We ran r²SCAN on O16 Ti5 V3 (P1, #1) and found that its formation energy is -3.05 eV atom⁻¹. When As1 Rh1 Te1 (P2₁/c, #14) is calculated with PBEsol, the formation energy is -0.51 eV atom⁻¹.